First-principles data

LAK on r2SCAN geometries predicts that a Ga atom (bonded to 4 O at 1.80 to 1.91 Å) (the lower in coupling of 2 such) in InGaZnO4 quenched into the amorphous state at 270 K ps⁻¹ (pristine, quenched model 1) (remark: such values missed their lab check; a learned potential made the glass; the sign means little, as η is near 1) has a gallium-71 quadrupolar coupling C_Q of -17.6 MHz.